Simulation summary

## monoclinic SnPb4HgSe6 [C2]
PBEsol results
remark: doubtful: the cell and its end members may not have kept one structure
mixing enthalpy with respect to C2/m Sn5HgSe6 and C2/m Pb5HgSe6: 1.671 meV/atom